Calculated properties

| compound | space group | system | theory | remark | result |
|---|---|---|---|---|---|
| RhAg2F6 | P42/mnm | neutral vacant Ag site, Ag-rich conditions | DFT (r2SCAN) | - | formation energy 1.33 eV |
| BiTlS2 | R-3m | antisite S on the Tl sublattice, under the most favorable growth conditions for the defect | r2SCAN+rVV10 with HSE06 band edges | further charges may be stable | defect formation energy with EF halfway between the VBM and CBM 1.30 eV |